Simulation summary

clean W(110) surface, surface W atom (bonded to 10 W, and to N of the adsorbate; 0.2 Å above the adsorbate-free surface's top heavy atom; one of 3 alike) beside intact adsorbed HfCp(NMe2)3, θ = 0.88 nm⁻²; r2SCAN on r2SCAN+rVV10 geometries; Bader charge of W (ground state): 0.19 e; Bader charge of W (with the core hole, counting its charge): -0.41 e; range of the initial-state W 4f7/2 shifts over the like atoms (highest less lowest): 0.09 eV
2H-WS2 (P63/mmc), Cl on S's site next to N on S's site, 2H polytype, at the measured lattice, charge 0; r2SCAN; Bader charge of W (mean over 3 atoms 1.8 Å from the defect's centre): 1.54 e; Bader charge of S (mean over 5 atoms 3.3 Å from the defect's centre): -0.70 e; Bader charge of S (mean over 6 atoms 3.7 Å from the defect's centre): -0.68 e; Bader charge of W (mean over 5 atoms 4.8 Å from the defect's centre): 1.36 e